## Ag10Si3S11 (space group P-1), S self-interstitial
r²SCAN with HSE06 band edges results
remark: further charges may be stable
trap level E_t − E_v (0/2-): 1.96 eV
trap depth E_c − E_t (0/2-): 0.05 eV

## Tb3CuSiSe7 (space group P63), Cu-site vacancy
r²SCAN with HSE06 band edges results
remark: further charges may be stable; 4f levels left out
trap level E_t − E_v (0/1-): 0.25 eV
trap depth E_c − E_t (0/1-): 2.10 eV

## SrNb2O4 (space group Pbcm), O-site vacancy, Wyckoff position 4d (0.49, 0.65, 0.25)
HSE06 results
trap level E_t − E_v (0/1-): 1.47 eV
trap depth E_c − E_t (0/1-): 0.42 eV

## BiCoSe (space group P213), I replacing Se
r²SCAN with HSE06 band edges results
trap level E_t − E_v (1+/0): 0.79 eV
trap depth E_c − E_t (1+/0): 0.03 eV